[r²SCAN] In-doped MgZnO2 (Pmc2₁), 6.25% In_Zn, 1.3×10²¹ cm⁻³, long-range-ordered alloy, regularly spaced neutral dopants, constrained to the pristine r2SCAN cell, no SO coupling (remark: not checked against measurements): Fermi-surface band velocity as a fraction of the undoped band's, corrected for folding by the dopant superlattice = 0.97, spectral weight retained by the unfolded band at EF = 80 %, In band character at EF = 19 %, wavefunction weight of the undoped band on the replaced atom at kF = 1.9 %
[r²SCAN] Ia-3 phase of In2O3 with sulfur incorporated at 2.08% of its oxygen sites (9.5×10²⁰ dopants per cm³), neutral dopants in a periodic supercell, undoped r2SCAN lattice parameters, without SOC (remark: not checked against measurements): relative conduction band velocity at EF assuming one electron per dopant (doped over undoped, with the dopant-array band-folding correction) = 1, unfolded conduction-band spectral weight at the Fermi level expected for one electron per dopant = 97 %, projection of the conduction band onto S atoms at the Fermi energy for one electron per dopant atom = 1.2 %, site-projected conduction-band weight (replaced atom, before doping, at the level reached with one electron per dopant) = 0.9 %